* BiS2 (space group P21): r²SCAN+rVV10 monolayer electron affinity χ 3.32 eV, monolayer thickness excluding van der Waals radii 2.61 Å, d_interlayer (bulk) 5.08 Å, minimum interlayer atom–atom distance 3.04 Å
* BeCu2S4Si(102) (space group I-42m, #121), terminated by BeCu2S4Si over BeCu2S4Si, from the bulk band edges: DFT (r2SCAN) electron affinity χ 3.61 eV
* cesium hexachlorogermanate(110) (space group Fm-3m, #225), terminated by 2 Cl over Cs2GeCl2, from the bulk band edges: hybrid DFT (HSE06) E_vac − E_VBM 8.00 eV
* BiInS2Te (space group P21/m, #11), In monovacancy (V_In), in the growth that favours it most: r²SCAN+rVV10 with HSE06 band edges (remark: further charges may be stable) ΔH_f (E_F = E_VBM + E_g/2) 0.67 eV
* AgAlHg2Te4 (space group I-42m, #121), Ag-on-Hg antisite defect (Ag_Hg), in the growth that favours it most: r²SCAN+rVV10 with HSE06 band edges defect formation energy ΔH_D,q (q = 0, E_F = E_V) 0.64 eV, defect formation energy ΔH_D,q (q = -1, E_F = E_V) 0.69 eV
* Ba8HfO24Ti7 (space group I4mm, #107), neutral O monovacancy (V_O), site 8d at 0.25 0 0.12, O-rich: DFT (r2SCAN) ΔE_f without atomic relaxation 6.37 eV
* CsSmSiS4 (space group P212121), (011) surface, ending in half a plane of S over half a plane of Sm, S, Si, half a plane of S and S, from the bulk band edges: r²SCAN+rVV10 (remark: 4f levels left out) electron affinity χ 2.87 eV
* MgZn2O3 (space group Imm2), (100) surface, ending in MgZn2O3 over MgZn2O3, from the bulk band edges: hybrid DFT (HSE06) electron affinity χ 3.53 eV